DFT results

At the PBEsol on HSE06 geometries level, a fluorine–vacancy defect pair (Fᵢ–V_Ga) in hexagonal gallium nitride (charge -1, spin 1/2, about C1 symmetry, nucleus: Ga with 4 N at 1.92 to 1.96 Å, 1.92 Å from the atom with the most spin) (remark: the isotropic part lacks core polarization) shows a ⁶⁹Ga isotropic hyperfine coupling of -77.1 MHz and a Ga-69 dipolar hyperfine constant A_dip (A∥ = A_iso + 2A_dip) of 1.19 MHz.